* chalcopyrite silver aluminum sulfide, indium on the silver site (In(Ag)), 1 of 8 replaced: LDA (remark: doubtful: it includes the strain energy of another functional's geometry) substitutional energy 1.3 eV
* beryllium diphosphide (BeP2) (C2/c), iridium on the phosphorus site (Ir(P)) (site 1 of 5), 1 of 16 replaced: HSE06 substitutional energy 1.6 eV
* ScIn2GaN4 (Cm), Zr substituting for Sc, 1 in 4: PBEsol substitutional energy 1.3 eV
* ZnAlNO (Pmc21), chlorine on the oxygen site (Cl(O)), 1 of 8 replaced: r²SCAN+rVV10 substitutional energy 5.4 eV